Computed values

When Mg3Ru2PdSn3 in P-62m is calculated with r²SCAN, the colour CIELAB (L*) is 71, the colour CIELAB (a*) is 4, the colour CIELAB (b*) is 1 and the colour CIELAB (C*) is 4.

When SrRhZnGe2 in I-4m2 is calculated with r²SCAN, the colour CIELAB (L*) is 69, the colour CIELAB (a*) is -5, the colour CIELAB (b*) is -9 and the colour CIELAB (C*) is 10.